First-principles data

Compound; Symmetry; Method; Remark; Excess enthalpy over a mechanical mixture of R3̄c LiNO₃ and R3̄c LiNS₃ [meV/atom]
Li₂N₂S₃O₃; C2, No. 5; PBE; doubtful: it includes the strain energy of another functional's geometry; 67.64